Task: estimate the DFT-r2SCAN result for substitutional Al on the Sn site (site 5 of 7) in Sn₇Ge₆Si₃ in No. 156 (1-in-21 replacement).
Answer: unit-cell edge length a 4.217 Å, c 28.18 Å, mean distance between the dopant and its 4 nearest neighbours 2.519 Å and ΔV/V (per-atom volumes) -1.063 %

Task: estimate the TM result for SrAu₆Ga₄ in No. 187.
Answer: electronic density of states near the Fermi level (within about 0.4 eV) 0.341 states/eV per atom

Task: estimate the DFT-PBEsol result for Sb substituting for Si (site 4 of 4) in Ti4RuNi3Si4 in Pm (1 in 8).
Answer: energy of substitution 1.22 eV

Task: estimate the HSEsol result for substitutional Zn on the Be site (11-fold site) in Be₄B (tetraberyllium boride) in No. 129 (6.25% Zn-doped).
Answer: electronic density of states near the Fermi level (within about 0.4 eV) 0.084 states/eV per atom

Q: What does SevenNet-l3i5 (machine-learned potential) give for TlHgInCl₆ in No. 149?
A: The formation energy from the elements is -0.97 eV/atom.

Task: estimate the N12 result for a neutral P vacancy in YNiP in P63/mmc (36-atom cell).
Answer: electronic density of states near the Fermi level (within about 0.4 eV) 0.501 states/eV per atom

Task: estimate the DFT (LDA) result for Heusler MnFe₂Si.
Answer: electronic density of states near the Fermi level (within about 0.4 eV) 0.901 states/eV per atom, degree of spin polarisation around E_F 78.36 % and maximum atom-resolved spin moment 2.270 μ_B

Q: What does DFT (LDA) give for substitutional Zr on the Ti site in TiAlN in No. 119 (1-in-10 replacement)?
A: The electronic density of states near the Fermi level (within about 0.4 eV) is 0.546 states/eV per atom.

Q: What does TM give for TlCuMnSe₂ in No. 119 (remark: not the ground state)?
A: The maximum atom-resolved spin moment is 4.158 μ_B.

Q: What does DFT-r2SCAN give for Fe₂Co₅Ni₄Pd in No. 12?
A: The magnetic moment per atom is 1.52 Bohr magnetons per atom.

Q: What does DFT-PBEsol give for neutral O in an interstitial position in CsCaSbCl₆ in No. 149 (27 atoms per supercell, pure elements as reference)?
A: The formation energy is 0.42 eV.

Q: What does EV93 give for the (010) CsAuTe₂Se surface in No. 15 (13.2 Å thick)?
A: The CBM depth below vacuum is 2.58 eV.

Q: What does DFT-PBEsol give for HfTa₃Si₂ in No. 42?
A: The formation energy from the elements is -0.64 eV/atom.

Q: What does DFT-HSE06 give for NbRh₂Al₃ in No. 123?
A: The electronic density of states near the Fermi level (within about 0.4 eV) is 0.278 states/eV per atom.

Task: estimate the HSE03 result for the (001) Ta₁₀W surface in No. 12 (12.3 Å thick).
Answer: WF 3.89 eV

Task: estimate the DFT-PBEsol result for a neutral Ni-on-Al antisite (site 3 of 3) in Ni4AuAl3 in P4/mmm (32-atom cell, from the pure elements).
Answer: formation energy 1.27 eV

Task: estimate the MACE-MPA-0+D3(BJ) (machine-learned potential) result for ZnAl₄As₄Se in No. 160 (remark: without LO-TO splitting).
Answer: maximum zone-center phonon frequency (no LO-TO splitting) 364 cm-1

Task: estimate the DFT (LDA) result for Zr substituting for Zn in stannite Cu2ZnSiTe4 in I-42m (1 in 5) (remark: doubtful: it includes the strain energy of another functional's geometry).
Answer: energy of substitution 0.60 eV

Q: What does DFT-r2SCAN give for monoclinic rubidium molybdate?
A: The unit-cell edge length a is 12.86 Å, the b-axis length is 6.234 Å and the c is 7.856 Å.

Task: estimate the DFT-PBEsol result for a neutral Sc-on-Y antisite in YScNb₂Ge₂ in No. 99 (24 atoms/cell).
Answer: electronic density of states near the Fermi level (within about 0.4 eV) 0.806 states/eV per atom

Task: estimate the DFT-HSE06 result for substitutional Eu on the La site in NaLaS₂O₈ in No. 2 (1-in-4 replacement).
Answer: energy of substitution 2.14 eV

Q: What does rSCAN give for the (110) antifluorite magnesium germanide surface in No. 225 (13.5 Å thick)?
A: The computed lowest direct bandgap is 0.695 eV.
In the lab, bulk Mg2Ge (Fm-3m) shows a smallest direct gap of 1.64 eV.

Task: estimate the PET-MAD-S 1.6 (machine-learned potential) result for MoSiC₂ in No. 160.
Answer: formation energy from the elements 0.20 eV/atom

Task: estimate the BLYP result for PdNiAuIn₂ in No. 156.
Answer: electronic density of states near the Fermi level (within about 0.2 eV) 0.464 states/eV per atom

Q: What does PET-MAD-S 1.6 (machine-learned potential) give for NbWMo3 in I4mm?
A: The formation energy from the elements is -0.03 eV/atom.

Q: What does DFT-PBEsol give for a neutral vacant O site (3-fold site) in BaMnS₂O₈ in No. 148 (36 atoms per supercell, pure elements as reference)?
A: The formation energy is 2.88 eV.

Q: What does MACE-MPA-0 (machine-learned potential) give for a neutral Hf-on-Nb antisite in HfNb₂IrO₈ in No. 65 (24 atoms per supercell, pure elements as reference)?
A: The formation energy is -2.77 eV.

Task: estimate the DFT-HSE06 result for a neutral Ga vacancy (site 3 of 3) in Ga3AlN3P in Pm (32-atom cell).
Answer: computed largest spacing between adjacent energy levels near the Fermi level 1.354 eV, computed E_gap (HOMO-LUMO) 0.175 eV, total spin magnetic moment of the cell 1 μ_B and maximum atom-resolved spin moment 0.551 μ_B

Q: What does MACE-MPA-0 (machine-learned potential) give for Y₃PdZn₂ in No. 123?
A: The bulk modulus B_0 is 64 GPa.

Q: What does DFT (LDA) give for Ru substituting for Ir in NaBaIrH6 in F-43m (1 in 4) (remark: doubtful: the run may have ended in a false, metastable or unconverged electronic or spin state)?
A: The computed E_gap (HOMO-LUMO) is 0.000 eV.

Task: estimate the DFT-r2SCAN result for substitutional Se on the Al site (4-fold site) in Ca₂Al₂O₅ (dicalcium aluminate) in No. 46 (1-in-8 replacement).
Answer: total spin magnetic moment of the cell 1 μ_B and maximum atom-resolved spin moment 0.226 μ_B

Task: estimate the mTASK result for RhNiP in No. 129.
Answer: electronic density of states near the Fermi level (within about 0.4 eV) 0.157 states/eV per atom